Calculated properties

rVV10 gives Cr substituting for Cu in CuAuF5 in C2/c (1 in 4) a unit-cell edge length a of 6.520 Å, a b-axis lattice constant of 8.214 Å, a c lattice constant of 7.096 Å, a mean dopant-site bond length (CN = 4) of 1.919 Å and a lattice volume change on a per-atom basis of -1.902 %.
r2SCAN gives monoclinic Au2 Ga1 Te3 in Cc, No. 9 a unit-cell edge length a of 7.610 Å, a b-axis lattice constant of 13.26 Å, a c lattice constant of 7.555 Å, a volumetric mass density of 7.810 g/cc, a mean nearest-neighbour (NN) spacing of 2.662 Å and a lattice angle β of the conventional cell of 109.2 deg.